beta-trisilicon tetranitride in P6$_{3}$/m, No. 176, defect pair of Si-site C and Si-site Ge, charge -2, C1 symmetry, atom: the defect's C, with 3 N and 1 Si as neighbours by r2SCAN (remark: further local modes may be missing) => Einstein frequency along the stiffest axis (all other atoms fixed) 844 cm^-1, middle principal Einstein frequency of the atom with the rest of the lattice held fixed 812 cm^-1, ν̃_E (softest axis, all other atoms fixed) 671 cm^-1
m-hafnium dioxide, defect pair of O-site C and Hf-site Sr, charge +2, at a 3-fold site of O, C1 symmetry, atom: the defect's C, with 2 O and 2 Hf as neighbours by r2SCAN => Einstein frequency along the stiffest axis (all other atoms fixed) 1091 cm^-1, middle principal Einstein frequency of the atom with the rest of the lattice held fixed 916 cm^-1, ν̃_E (softest axis, all other atoms fixed) 571 cm^-1